[r2SCAN+rVV10] monoclinic K6BrCl5 in C2/m: mean Bader charge (K) = 0.85 e, mean Bader charge (Br) = -0.82 e, mean Bader charge (Cl) = -0.85 e
[DFT-r2SCAN] TeSe2O6 in P21/c: mean Bader charge (Te) = 2.53 e, mean Bader charge (Se) = 2.11 e, mean Bader charge (O) = -1.12 e
[r2SCAN+U] rhombohedral Np3CeCs2O12 in R-3m: mean Bader charge (Cs) = 0.93 e, mean Bader charge (Ce) = 2.46 e, mean Bader charge (Np) = 2.87 e, mean Bader charge (O) = -1.08 e
[DFT-r2SCAN] orthorhombic Sc3Y in Imm2: mean Bader charge (Y) = 0.41 e
[DFT-r2SCAN] monoclinic GaNi6La2Si in C2/m: mean Bader charge (La) = 1.51 e, mean Bader charge (Ni) = -0.49 e, mean Bader charge (Ga) = -0.11 e, mean Bader charge (Si) = 0.01 e
[r2SCAN+rVV10] orthorhombic BiBa2Sb in Amm2: mean Bader charge (Ba) = 1.24 e, mean Bader charge (Bi) = -1.22 e, mean Bader charge (Sb) = -1.26 e
[DFT-r2SCAN] tetragonal Ru2Mg5La in P42/ncm: mean Bader charge (La) = 0.84 e, mean Bader charge (Mg) = 1.33 e, mean Bader charge (Ru) = -3.74 e
[DFT-r2SCAN] monoclinic NaAcTe2O6 in C2/c: mean Bader charge (Na) = 0.88 e, mean Bader charge (Ac) = 2.41 e, mean Bader charge (Te) = 2.26 e, mean Bader charge (O) = -1.30 e
[r2SCAN+U] orthorhombic NiSO4 in Pnma: mean Bader charge (Ni) = 1.46 e, mean Bader charge (S) = 4.10 e, mean Bader charge (O) = -1.39 e
[r2SCAN+rVV10] monoclinic MnBi2Tl3Se6 in C2/m: mean Bader charge (Tl) = 0.55 e, mean Bader charge (Bi) = 1.13 e, mean Bader charge (Mn) = 1.19 e, mean Bader charge (Se) = -0.85 e
[r2SCAN+U] monoclinic MnMgNa2F6 in P21/c: mean Bader charge (Na) = 0.91 e, mean Bader charge (Mg) = 1.79 e, mean Bader charge (Mn) = 1.64 e, mean Bader charge (F) = -0.87 e
[DFT-r2SCAN] HfTiAu2 in P4mm: mean Bader charge (Hf) = 1.02 e, mean Bader charge (Ti) = 1.07 e, mean Bader charge (Au) = -1.05 e
[DFT-r2SCAN] trigonal Ir2RhSc3 in P-3m1: mean Bader charge (Sc) = 1.62 e, mean Bader charge (Rh) = -1.27 e, mean Bader charge (Ir) = -1.79 e
[DFT-r2SCAN] trigonal GaMgYGe2 in P3m1: mean Bader charge (Y) = 1.71 e, mean Bader charge (Mg) = 1.58 e, mean Bader charge (Ga) = 0.10 e, mean Bader charge (Ge) = -1.70 e
[r2SCAN+rVV10] triclinic Al2CdTe3Se in P1: mean Bader charge (Cd) = 0.65 e, mean Bader charge (Al) = 2.05 e, mean Bader charge (Te) = -1.14 e, mean Bader charge (Se) = -1.33 e
[DFT-r2SCAN] monoclinic Hf6ScN in C2/c: mean Bader charge (Sc) = 1.28 e, mean Bader charge (Hf) = 0.13 e, mean Bader charge (N) = -2.03 e